acid dissociation C₂H₉N₂⁺ ⇌ C₂H₈N₂ + H⁺ in water, ligand, in any protonation state: ethylenediamine
functional: PBE0-D3(BJ)/SMD//B3LYP-D4 with 12 explicit outer waters
remark: the method's mean absolute error on like measurements is 1.6 log units; a structure keeps a stray imaginary mode
pKa at 25 °C: 9.2

the aqueous equilibrium C2H10N2²⁺ ⇌ C2H9N2⁺ + H⁺, ligand, in any protonation state: ethylenediamine
functional: DLPNO-CCSD(T)/CBS//B3LYP-D4 plus ωB97M-V/SMD solvation with no outer waters and a literature proton hydration energy
remark: the same calculation in ωB97M-V/SMD missed its lab check; the method's mean absolute error on like measurements is 3.2 log units
pKa at 25 °C: 4.8

the aqueous equilibrium [Si(C4H4O6)(OH)3]⁻ ⇌ [Si(C4H3O6)(OH)3]²⁻ + H⁺, ligand, in any protonation state: L-tartrate
functional: r2SCAN-D4/SMD//B3LYP-D4 with 12 explicit outer waters
remark: the same calculation in ωB97M-V/SMD missed its lab check; the method's mean absolute error on like measurements is 2.6 log units
pKa at 25 °C: -1.2

loss of H⁺ and H₂O from [Fe(NH₃)₂(H₂O)₄]²⁺ to give [Fe(NH₃)₂(OH)(H₂O)₂]⁺ in aqueous solution
functional: LC-ωPBE-D3(BJ)/SMD//B3LYP-D4 with no outer waters and a literature proton hydration energy
remark: the same calculation in ωB97M-V/SMD missed its lab check; the method's mean absolute error on like measurements is 4.1 log units
pKa at 25 °C: 9.0

the aqueous equilibrium [CoCl(H2O)5]⁺ ⇌ [CoCl(OH)(H2O)3] + H2O + H⁺
functional: LC-ωPBE-D3(BJ)/SMD//B3LYP-D4 with no outer waters and a literature proton hydration energy
remark: the same calculation in ωB97M-V/SMD missed its lab check; the method's mean absolute error on like measurements is 4.1 log units
pKa at 25 °C: 9.9

loss of H⁺ and H₂O from [Sr(H₂O)₉]²⁺ to give [Sr(OH)(H₂O)₇]⁺ in aqueous solution
functional: r2SCAN-D4/SMD//B3LYP-D4 with 12 explicit outer waters
remark: the same calculation in ωB97M-V/SMD missed its lab check; the method's mean absolute error on like measurements is 2.6 log units
pKa at 25 °C: 10.9

aqueous-phase deprotonation reaction [Pd(NH₃)₃(H₂O)]²⁺ → [Pd(NH₃)₃(OH)]⁺ + H⁺
functional: r2SCAN-D4/SMD//B3LYP-D4 with 12 explicit outer waters
remark: the same calculation in ωB97M-V/SMD missed its lab check; the method's mean absolute error on like measurements is 2.6 log units
pKa at 25 °C: 4.4

loss of H⁺ from [NbOCl₂(OH)₂(H₂O)]⁻ to give [NbOCl₂(OH)₃]²⁻ in aqueous solution
functional: ωB97M-V/SMD//B3LYP-D4 with 12 explicit outer waters plus a DLPNO-CCSD(T) correction found without them
remark: the same calculation in ωB97M-V/SMD missed its lab check; the method's mean absolute error on like measurements is 1.9 log units
pKa at 25 °C: 5.1